Simulation summary

According to DD-PBE0 on HSE06 geometries, the (Zn_Ga + Mn_Ga) complex in α-GaN (charge +1, spin 1, about Cs symmetry, nucleus: Ga with 4 N at 1.93 to 2.03 Å, 3.2 Å from the atom with the most spin) (remark: the isotropic part lacks core polarization) has a Fermi contact term for ⁶⁹Ga of 22.4 MHz and a b(⁶⁹Ga) (axial hf term, A∥ = a + 2b) of 1.64 MHz.
At the HSE06 level, the (Va_Ga + Be_Ga) complex in β-Ga2O3 (No. 12) (charge -1, spin 1/2, on the Ga site with 4 O at a mean 1.84 Å and the Ga site with 6 O at a mean 2.00 Å, about C1 symmetry, nucleus: Ga with 4 O at 1.80 to 1.97 Å, 2.78 Å from the atom with the most spin) (remark: this charge is never the stable one; the ground state is unsure; the isotropic part lacks core polarization) shows a Fermi contact term for ⁶⁹Ga of -42.7 MHz and a b(⁶⁹Ga) (axial hf term, A∥ = a + 2b) of 1.77 MHz.